formula, symmetry, case, functional, remark, conduction-band effective mass [m₀]
orthorhombic SnCP2H5I3, No. 38, -, r2SCAN, -, 0.33
SrSe, Fm-3m, +1.2% shear strain between [001] and [110], LDA, doubtful, 0.36